At the DFT (r2SCAN) level, orthorhombic indium antimonate (Cmmm) shows a conduction-band effective mass of 0.23 m_0.